Calculations on neutral O$_\text{i}$ in triclinic Al$_5$InAs$_6$ (space group P1) (supercell size: 36 atoms, reference: pure elements) with r2SCAN+D3(BJ) (remark: doubtful: it includes the strain energy of another functional's geometry) yield a defect formation energy of -1.72 eV.
Calculations on a (010)-oriented orthorhombic Ga$_2$Zr surface (space group Cmmm) (6.4 Å thick film) with PBEsol yield a density of states within about 0.2 eV of the Fermi level of 0.361 states/eV per atom.
With HSE06+D3(BJ), we obtain for W$_\text{Mo}$ (next to 5 Se and 1 Te) in triclinic Mo$_3$NbSe$_7$Te (space group P1) (1 out of 6) a density of states within about 0.4 eV of the Fermi level of 0.277 states/eV per atom.
With PBEsol, we obtain for P$_\text{N}$ (next to 2 Hf, 3 Sc and 1 Zr) in rhombohedral ZrHf$_3$Sc$_4$N$_8$ (space group R$\bar{3}$m) (1 out of 16) a substitution energy of 3.51 eV.
With PBEsol, we obtain for tetragonal NiIr$_2$ (space group I4/mmm) a density of states within about 0.2 eV of the Fermi level of 1.276 states/eV per atom and a mean Fermi velocity of 4.028 10⁵ m/s.
With vdW-DF3-opt2, we obtain for a (11$\bar{2}$0)-oriented trigonal Ir$_2$HfSc$_2$ surface (space group P$\bar{3}$m1) (4.5 Å thick film) a work function of 3.79 eV.
With PBEsol, we obtain for neutral Cu$_\text{i}$ in orthorhombic Al$_2$SnO$_4$ (space group Ama2) (supercell size: 42 atoms, reference: pure elements) a defect formation energy of 2.93 eV.
With sX-LDA, we obtain for Y2AuCuSi2 (space group P-6m2) a density of states within about 0.4 eV of the Fermi level of 0.381 states/eV per atom.
With SG4, we obtain for a (10$\bar{1}$1)-oriented rhombohedral Sn$_3$Pt$_2$ surface (space group R$\bar{3}$c) (5.6 Å thick film) (remark: doubtful: it includes the strain energy of another functional's geometry) a surface energy of 0.79 J/m².
With PBEsol+U, we obtain for As$_\text{O}$ (site 2 of 7) in triclinic magnesium pyrovanadate (space group P$\bar{1}$) (7.14% As-doped) (remark: doubtful) a calculated widest gap near the Fermi level of 1.157 eV.
Calculations on Se$_\text{Br}$ (4-fold site) in orthorhombic caesium tribromide (space group Pnma) (1 out of 24) with r2SCAN (remark: doubtful) yield a calculated widest gap near the Fermi level of 1.127 eV.
With r2SCAN, we obtain for a (010)-oriented orthorhombic AlIn$_2$Sb$_3$ surface (space group Imm2) (6.8 Å thick film) an electron affinity of 4.41 eV.
With LDA, we obtain for tetragonal SnScTe (space group P4/nmm) an energy of formation of -0.87 eV per atom.
Calculations on a (001)-oriented orthorhombic diindium selenide surface (space group Cmcm) (15.0 Å thick film) with r2SCAN yield a calculated band gap of 0.00 eV.
With r2SCAN, we obtain for triclinic Zr$_2$In$_3$Tl$_5$Te$_8$ (space group P1) a mean electron mass of 0.47 electron masses.
With HSE06, we obtain for a (100) surface slab of NiRuW$_2$ (~8 Å slab cut parallel to {110} of the tetragonal parent structure, with Ir occupying the outermost Ni sites) a density of states within about 0.2 eV of the Fermi level of 0.710 states/eV per atom.
With PBEsol, we obtain for a (10$\bar{1}$1)-oriented rhombohedral Al$_6$AuLa$_2$Ge$_4$ surface (space group R$\bar{3}$m) (7.3 Å thick film) (remark: doubtful) a density of states within about 0.2 eV of the Fermi level of 0.348 states/eV per atom.
Calculations on a (100) surface slab of ZnCu$_2$Au (ca. 8 Å thick) with HSE06 yield a work function of 4.40 eV.
Calculations on a (100)-oriented zircon-type gadolinium orthovanadate surface (10.8 Å thick film) with PBEsol yield a calculated band gap of 2.73 eV.
Calculations on VSnO2 (space group R-3m) with r2SCAN yield a density of states within about 0.2 eV of the Fermi level of 0.319 states/eV per atom, a mean Fermi velocity of 4.628 10⁵ m/s, a spin polarisation near the Fermi level of 71.24 % and a largest spin moment on one atom of 1.660 μB.
With N12, we obtain for Sn$_\text{Si}$ in AlB2-type yttrium disilicide (1 out of 16) (remark: doubtful) a substitution energy of 1.36 eV.
Calculations on orthorhombic AlZr$_3$N (space group Cmcm) with r2SCAN yield a density of states within about 0.2 eV of the Fermi level of 0.525 states/eV per atom.
With r2SCAN+rVV10, we obtain for cubic HgBe$_3$S$_4$ (space group P$\bar{4}$3m) an energy of formation of -0.93 eV per atom.
With PBEsol, we obtain for alpha-molybdenum diboride a density of states within about 0.2 eV of the Fermi level of 0.482 states/eV per atom and a mean Fermi velocity of 6.539 10⁵ m/s.